Computed values

Within r2SCAN+rVV10 shifted to the HSE06 gap, BiOS (space group #139) is found to have a refractive index for 589 nm light polarised normal to the c axis of 3.62 and an index of refraction for c-polarized light (589 nm) of 3.08.